Calculated properties

Compound & Case & Theory & Distance from the Pt atom to its nearest neighbour, Ge (charge 0) [Å] & Displacement of the Pt atom from the lattice site (charge 0) [Å] & Distance from the Pt atom to its nearest neighbour, Ge (charge -1) [Å] & Displacement of the Pt atom from the lattice site (charge -1) [Å] & Distance from the Pt atom to its nearest neighbour, Ge (charge -2) [Å] & Displacement of the Pt atom from the lattice site (charge -2) [Å] \\
\hline
Ge-I & platinum at a substitutional site & DFT-HSE06 & 2.37 & 0.20 & 2.37 & 0.16 & 2.36 & 0.07 \\